Within PBE, K2CuBiBr6 (Fm-3m) (at 4 GPa) is found to have a mean electron mass of 0.27 m_e. Within TASK, O6 Sn2 Sr1 Zn1 (R3) (at the lattice parameters of ZnCdSn₂O₆) is found to have a mean electron mass of 0.32 m_e. Within GLLB-SC, ordered Ga₀.₅Al₀.₅N (P3m1) ((0001) in-plane biaxial strain of +0.8%) is found to have a mean electron mass of 0.27 m_e. Hf2 K1 La1 O6 (I4̄2m) was studied in LDA (remark: doubtful), where its mean electron mass equals 1.80 m_e. ordered W₀.₅Mo₀.₅S₂ (R3m) ((0001) in-plane biaxial strain of +2.25%, no out-of-plane cell relaxation) was studied in GFN1-xTB (tight binding) (remark: doubtful: it relaxed to a cell whose proportions differ from the given one's by over 8%), where its mean electron mass equals 0.79 m_e. ordered Ge₀.₅Si₂.₅N₄ (Pm) was studied in GFN1-xTB (tight binding), where its mean electron mass equals 0.89 m_e. Within LDA, Ba1 K1 Nb1 O6 Zr1 (F4̄3m) ((001) in-plane biaxial strain of -0.8%) is found to have a mean electron mass of 0.45 m_e. Within GLLB-SC, ordered Sn₀.₂₅Ge₀.₇₅Se (Pm) is found to have a mean electron mass of 0.24 m_e. Within r²SCAN, Al1 In1 N5 Y3 (Cm) is found to have a mean electron mass of 0.43 m_e. Within r²SCAN, Ba1 N8 Si6 (Imm2) is found to have a mean electron mass of 1.14 m_e. Ga2 In1 Lu2 N7 Sc2 (Imm2) was studied in PBEsol, where its mean electron mass equals 0.33 m_e. CdZnSe2 (P3m1) was studied in PBE, where its mean electron mass equals 0.07 m_e. O3 P1 Tl1 (P4̄2₁c) (uniaxial strain ∥ [001]: -1%) was studied in PBEsol, where its mean electron mass equals 0.57 m_e. Hg1 Pb1 S2 (P3m1) was studied in r²SCAN, where its mean electron mass equals 0.22 m_e. Cr2 O7 Rb2 (C2/c) ([010] axis strained by +3%, remaining dimensions unchanged) was studied in LDA (remark: doubtful), where its mean electron mass equals 6.12 m_e. Within rev-vdW-DF2, Br1 Cs1 Ge1 I2 (P4/mmm) is found to have a mean electron mass of 0.08 m_e.